Computed values

We ran PBE0-D3(BJ)//ωB97X-D3(BJ) on the silyl-transfer reaction TaCl$_{5}$ + SiH$_{4}$ → Ta(SiH$_{3}$)Cl$_{4}$ + HCl in the gas phase (remark: not checked against measurements) and found that its enthalpy change of the reaction at 298 K is 112.1 kJ mol⁻¹.
When the gas-phase reaction cod → cyclo[CH2CH2CHCHCH2CHCHCH] + H (cod: 1,5-cyclooctadiene) is calculated with rev-vdW-DF2//PBE0-D3(BJ) (remark: not checked against measurements), the reaction enthalpy Δ$_{r}$H at T = 298 K is 344.1 kJ mol⁻¹.
When the gas-phase protolysis CuCl + (CH3)3CNH2 → Cu((CH3)3CNH) + HCl is calculated with r2SCAN-D4//ωB97X-D3(BJ) (remark: the same calculation in ωB97M-V missed its lab check on transition metals' reaction enthalpies), the enthalpy change of the reaction at 298 K is 118.9 kJ mol⁻¹.
When gas-phase ligand exchange between HfF$_{4}$ and AlI$_{3}$ to form HfF$_{3}$I and AlFI$_{2}$ is calculated with CCSD(T)//ωB97X-D3(BJ) (remark: not checked against measurements), the enthalpy change of the reaction at 298 K is 2.5 kJ mol⁻¹.
When the gas-phase reaction C2H2 → CHC + H is calculated with PBE0-D3(BJ), the reaction enthalpy Δ$_{r}$H at T = 298 K is 551.6 kJ mol⁻¹ and the ΔrS at 298 K, 1 bar is 125 J/(mol K).
We ran ωB97M(2)//PBE0-D3(BJ) on the gas-phase reaction Ru(EtCp)(dmpd) → Ru(cyclo[C(CH2)CHCHCHCH])(dmpd) + CH3 (dmpd: 2,4-dimethylpentadienyl) (remark: not checked against measurements) and found that its reaction enthalpy Δ$_{r}$H at T = 298 K is 345.1 kJ mol⁻¹.
When the gas-phase reaction Ti(NHMe)(NMe2)3 → TiH(NMe2)3 + HN=CH2 is calculated with ωB97M-V//PBE0-D3(BJ) (remark: not checked against measurements), the reaction enthalpy ΔH$_{r}$ at T = 298 K is 191.5 kJ mol⁻¹, the reaction Gibbs energy, Δ$_{r}$G, at T = 298 K and p = 1 bar is 148 kJ mol⁻¹, the reaction Gibbs energy, Δ$_{r}$G, at T = 500 K and p = 1 bar is 116 kJ mol⁻¹ and the reaction Gibbs energy, Δ$_{r}$G, at T = 700 K and p = 1 bar is 84 kJ mol⁻¹.
When the gas-phase oxidative addition RhCp(CO) + CH3CH2I → Rh(C2H5)CpI(CO) is calculated with r2SCAN-D4//ωB97X-D3(BJ) (remark: the same calculation in ωB97M-V missed its lab check on transition metals' reaction enthalpies), the enthalpy change of the reaction at 298 K is -210.7 kJ mol⁻¹.
When the gas-phase abstraction Ir(EtCp)(chd) + CH3 → Ir(cyclo[C(CH2CH2)CHCHCHCH])(chd) + CH4 (chd: 1,3-cyclohexadiene) is calculated with r2SCAN-D4//ωB97X-D3(BJ) (remark: the same calculation in ωB97M-V missed its lab check on transition metals' reaction enthalpies), the enthalpy change of the reaction at 298 K is -18.2 kJ mol⁻¹.
We ran PBE0-D3(BJ) on the gas-phase reaction AlH2(CH2CHCH2) → AlH2 + CH2CHCH2 (remark: not checked against measurements) and found that its reaction enthalpy Δ$_{r}$H at T = 298 K is 283.3 kJ mol⁻¹ and its ΔrS at 298 K, 1 bar is 166 J/(mol K).
When the gas-phase reaction WF5 → WF4 + F is calculated with r2SCAN+rVV10//PBE0-D3(BJ), the reaction enthalpy Δ$_{r}$H at T = 298 K is 472.5 kJ mol⁻¹.
We ran r2SCAN-D4//PBE0-D3(BJ) on the gas-phase reaction SeHI → Se + HI (remark: not checked against measurements; spin-orbit coupling is treated only roughly) and found that its reaction enthalpy ΔH$_{r}$ at T = 298 K is 196.7 kJ mol⁻¹.
We ran ωB97M-V//PBE0-D3(BJ) on the gas-phase reaction WOF → WF + O (remark: not checked against measurements) and found that its reaction enthalpy Δ$_{r}$H at T = 298 K is 730.7 kJ mol⁻¹.
When the gas-phase reaction TeCl2 + H2O → TeCl(OH) + HCl is calculated with CCSD(T)//PBE0-D3(BJ) (remark: not checked against measurements), the reaction enthalpy ΔH$_{r}$ at T = 298 K is 43.7 kJ mol⁻¹.
We ran ωB97M(2)//PBE0-D3(BJ) on the gas-phase reaction MoEt5 → MoHEt4 + C2H4 (remark: not checked against measurements) and found that its reaction enthalpy ΔH$_{r}$ at T = 298 K is 86.1 kJ mol⁻¹.
When the gas-phase reaction TaH5 + H2O → TaH4(OH) + H2 is calculated with r2SCAN-D4//PBE0-D3(BJ) (remark: not checked against measurements), the reaction enthalpy ΔH$_{r}$ at T = 298 K is -204.4 kJ mol⁻¹.
When the gas-phase reaction Al(CH3CH2CH2CH2)(CH3)2 → Al(C2H5)(CH3)2 + C2H4 is calculated with RPBE//PBE0-D3(BJ) (remark: not checked against measurements), the reaction enthalpy Δ$_{r}$H at T = 298 K is 64.2 kJ mol⁻¹.
We ran r2SCAN-D4//ωB97X-D3(BJ) on the gas-phase protolysis PtCl2(CO)2 + N2H4 → Pt(NH2NH)Cl(CO)2 + HCl (remark: the same calculation in ωB97M-V missed its lab check on transition metals' reaction enthalpies) and found that its enthalpy change of the reaction at 298 K is 47.1 kJ mol⁻¹.
We ran ωB97M(2)//PBE0-D3(BJ) on the gas-phase reaction In(OEt)3 + HF → InF(OEt)2 + EtOH (remark: not checked against measurements) and found that its reaction enthalpy ΔH$_{r}$ at T = 298 K is -27.6 kJ mol⁻¹.
When the gas-phase reaction SiHMe(OEt)2 + HF → SiHF(OEt)2 + CH4 is calculated with r2SCAN-D4//PBE0-D3(BJ), the reaction enthalpy ΔH$_{r}$ at T = 298 K is -158.2 kJ mol⁻¹.
When the gas-phase reaction C2H6 → C2H5 + H is calculated with PBE0-D3(BJ) (remark: not checked against measurements), the reaction enthalpy Δ$_{r}$H at T = 298 K is 406.8 kJ mol⁻¹ and the ΔrS at 298 K, 1 bar is 143 J/(mol K).
We ran ωB97M-V//ωB97X-D3(BJ) on the gas-phase silylation AlCl3 + SiH2Cl2 → Al(SiHCl2)Cl2 + HCl (remark: not checked against measurements) and found that its enthalpy change of the reaction at 298 K is 152.8 kJ mol⁻¹, its Gibbs free energy of the products relative to the reactants at 100 °C and 1 bar is 150.9 kJ mol⁻¹, its Gibbs free energy of the products relative to the reactants at 200 °C and 1 bar is 151.3 kJ mol⁻¹, its Gibbs free energy of the products relative to the reactants at 300 °C and 1 bar is 151.7 kJ mol⁻¹ and its Gibbs free energy of the products relative to the reactants at 400 °C and 1 bar is 152.2 kJ mol⁻¹.
We ran r2SCAN-D4//ωB97X-D3(BJ) on the gas-phase reaction Hf(CH3)2Cp2 + HOSiH2OSiH2OH → Hf(OSiH2OSiH2OH)(CH3)2Cp + CpH (second reactant: a molecular model of a pair of neighbouring silanols; surface modeled: silica) (remark: not checked against measurements; the new group bends back onto the metal, which a surface may not allow) and found that its enthalpy change of the reaction at 298 K is -24.7 kJ mol⁻¹.
We ran PW6B95-D3(BJ)//ωB97X-D3(BJ) on gas-phase ligand exchange between CoCl$_{2}$ and BH$_{3}$ to form CoHCl and BH$_{2}$Cl (remark: not checked against measurements) and found that its enthalpy change of the reaction at 298 K is 55.6 kJ mol⁻¹.